F-terminated monoclinic HfO<sub>2</sub>(001) (7.6 bridging F/nm²), surface O atom (bonded to 2 Hf, and to B of the adsorbate; 0.2 Å below the adsorbate-free surface's top heavy atom) beside intact adsorbed BF3, at a coverage of 0.95/nm² / r2SCAN+rVV10 (remark: one of several forms of this termination; the surface is metastable, as it has a lower form) / d<sub>min</sub>(O–Hf) 2.03 angstrom / largest bonded O–Hf distance 2.14 angstrom / O–B bond length to the adsorbate 1.47 angstrom